DFT results

formula & space group & functional & remark & enthalpy of mixing ΔH_mix from the I41/a end members CaWO4 and CaMoO4 [meV/atom] \\
\hline
Ca2MoWO8 & I-4, No. 82 & DFT-r2SCAN & doubtful: it includes the strain energy of another functional's geometry & 0.146 \\